First-principles data

We ran r2SCAN on interstitial C at the Σ7 (321)[-111] symmetric tilt grain boundary in bcc W (GB area per C atom 0.38 nm², pulled perpendicular to the GB at 0 K with Poisson contraction suppressed, GBs spaced 13 Å apart in a 60-site bicrystal of minimum transverse size 5.5 Å) and found that its mean lateral stress (at the highest normal stress, tension positive) is 19.2 GPa and its shear stress on the boundary plane (at the highest normal stress) is 0.0 GPa.
When a perfect crystal of C11b WSi2 (pulled normal to (112) at 0 K with the lateral lattice held and no shear, in its smallest cell, which allows no slip) is calculated with r2SCAN, the mean lateral stress (at the highest normal stress, tension positive) is 10.1 GPa.